Computed values

WC predicts that monoclinic Pd5AuAgIn5 (Cm, no. 8) (+1% biaxial strain in the (100) plane, other dimensions held) has a density of states within about 0.4 eV of the Fermi energy of 0.390 states/eV per atom.